First-principles data

Q: What does HSE06 give for Re on Sn's site in rutile SnO2 in P42/mnm (charge +2, spin 1/2, about D2h symmetry, nucleus: Re with 6 O at 1.89 to 1.94 Å, part of the defect and with the most spin) (remark: transition-metal guests' couplings missed their lab check; the orbital term is left out, and may be large)?
A: The anisotropic ¹⁸⁷Re hyperfine constant b (A∥ = a + 2b) is -239 MHz.